## (010) orthorhombic HfIn surface (space group Pnma), 6.1 Å film
PBEsol results
work function: 4.38 eV

## (10-10) rhombohedral TiNbC2 surface (space group R-3m), 4.5 Å film
PBE results
work function: 4.16 eV

## (100) tetragonal IrCoNiSi6 surface (space group I4mm), 5.8 Å film
revPBE results
work function: 4.64 eV

## beta-MoSi2 (space group P6222), (0001) surface, 8.8 Å film
LDA results
work function: 4.47 eV
experimental value: MoSi2 (I4/mmm): work function = 4.5 eV (approximate mid-value of reported values)

## TaAl3, (100) surface slab, about 8 Å thick, with Cu for the outermost Al
PBE results
work function: 4.26 eV

## (110) cubic PtNiSi surface (space group F-43m), 7.8 Å film
PBE results
work function: 4.96 eV

## CuSn4, (110) film, about 8 Å thick, with In for the outermost Sn
PBE results
remark: doubtful
work function: 3.82 eV

## L12 Fe3Pd (space group Pm-3m), (111) surface, 4.3 Å film
PBEsol results
work function: 4.74 eV

## Co, (111) surface slab, about 8 Å thick, with Fe for the outermost Co
AM05 results
work function: 4.95 eV

## TiS2 (space group P-3m1), sheet, 1 layer
RPBE results
work function: 5.61 eV

## Sb4AsTe4Br, Mg_Sb (site 4 of 4) in a sheet, 12.5% Mg
PBE results
remark: doubtful
work function: 5.12 eV

## (010) orthorhombic RuNiGeSi surface (space group Pmn21), 16.5 Å film
LDA results
work function: 4.64 eV

## (110) cubic InGa surface (space group Pm-3m), 15.0 Å film
PBE results
work function: 4.01 eV

## orthorhombic WMoO6 (space group Amm2), 2D slab, 2 layers
LDA results
remark: doubtful
work function: 8.29 eV

## (010) monoclinic TiMoSi2 surface (space group P21/m), 8.0 Å film
PBEsol results
work function: 4.59 eV

## (10-10) rhombohedral Zr2BC surface (space group R-3m), 5.8 Å film
AM05 results
work function: 3.36 eV